Calculated properties

Crystal & Case & Functional & Remark & d$_{min}$(F_ads···H_surf), nonbonded [Å] & Maximum adsorption-induced F–N bond length change [Å] \\
\hline
amorphous Si$_{3}$N$_{4}$ with 4.3 NH$_{2}$ and 4.3 NH per nm², with adsorbed NF$_{3}$ & molecular adsorption, coverage 0.86 nm⁻² & r2SCAN+rVV10 & one small patch, and a learned potential made the glass; the surface is metastable, as it has a lower form; at best metastable, as a reacted form is lower in r2SCAN+rVV10 & 2.27 & 0.013 \\